Simulation summary

| Crystal | System | Theory | Remark | Result |
|---|---|---|---|---|
| Al at the Rh/β-Si3N4 coincidence phase boundary, (111) plane of Rh against (0001) plane of β-Si3N4 | most open Rh site, solute density 1/1.56 nm⁻², coincidence cell 25:3, twist 30°, ε(Si3N4) = 2%, 2% | r²SCAN | not checked against measurements; an idealized interface, with no sites tried inside the Si3N4 | segregation energy from a substitutional site in bulk Rh (negative if bound) -0.21 eV |
| Ti at the Σ9 (221)[1-10] symmetric tilt grain boundary in fcc Rh | substituting on the most open Rh site, one solute atom per 0.87 nm² | r²SCAN | this method missed its lab check | segregation energy from a substitutional site in bulk Rh (negative if bound) 0.02 eV |
| F at the Rh/TaN coincidence phase boundary, (111) plane of Rh against the N-terminated (0001) plane of WC-type TaN | area per solute 1.00 nm², supercell with 16:13 surface cells, rotation angle 13.9°, in-plane strains in TaN of 1.5% and 1.5% | GGA-PBEsol | not checked against measurements; an idealized interface, with no sites tried inside the TaN | segregation energy from a substitutional site in bulk Rh (negative if bound) (most stable site) -1.83 eV |
| chlorine segregated at the Rh(111)∥TiN(001) coincidence interface | most open Rh site, solute density 1/1.00 nm⁻², coincidence cell 16:11, twist 4.3°, ε(TiN) = 2.4%, -0.8% | r²SCAN | not checked against measurements; an idealized interface, with no sites tried inside the TiN | segregation energy from a substitutional site in bulk Rh (negative if bound) -0.74 eV |
| Ti segregant at the Al-terminated Rh(111)/α-Al2O3(0001) coincidence interface | solute on an Rh site, 3.2 Å from the interface, 0.75 nm²/solute, 3:1 matched surface cells, rotated 30°, Al2O3 strained by -2.2%/-2.2% | r²SCAN | not checked against measurements; an idealized interface, with no sites tried inside the Al2O3; the cell's two interfaces act on each other across the thin layer; the host has moments that may be an artifact | segregation energy from a substitutional site in bulk Rh (negative if bound) -0.39 eV |
| interfacial Cu in the Rh(111)/SiO2(0001) coincidence interface (crystalline SiO2, α-quartz structure, O-terminated) | substituting at the Rh site of greatest compression, areal density one solute per 0.81 nm², 13:4 cell matching, rotation angle 13.9°, SiO2 in-plane strains of -1.5% and -1.5% | r²SCAN | not checked against measurements; an idealized interface, with no sites tried inside the SiO2 | segregation energy from a substitutional site in bulk Rh (negative if bound) -0.24 eV |
| Ti at the metal/ceramic-type coincidence boundary joining Rh(111) to the Si-terminated (111) face of 3C-SiC | most open Rh site, solute density 1/0.75 nm⁻², coincidence cell 4:3, twist 30°, ε(SiC) = 0.7%, 0.7% | r²SCAN | not checked against measurements; an idealized interface, with no sites tried inside the SiC | segregation energy from a substitutional site in bulk Rh (negative if bound) 1.01 eV |